Computed values

- hydroxylated monoclinic HfO2(-111) surface (2.3 terminal OH/nm², 2.3 bridging OH/nm²), surface O atom (bonded to 2 H and Hf; donating an H bond to O; 0.1 Å above the adsorbate-free surface's top heavy atom) beside reacted SF4 (split into F3S (on O) and F (on Hf)), 0.76 nm⁻² coverage: r²SCAN ΔSCF on r²SCAN+rVV10 geometries (remark: its lab check passed, but had no case like this; other products may be lower) O 1s binding energy (referenced to the vacuum level of the adsorbate-free surface, calibrated to one measured line) 538.94 eV, O 1s BE shift from the substrate signal 3.74 eV, initial-state contribution to the O 1s core-level shift relative to the substrate peak 1.83 eV, final-state contribution to the O 1s core-level shift relative to the substrate peak 1.91 eV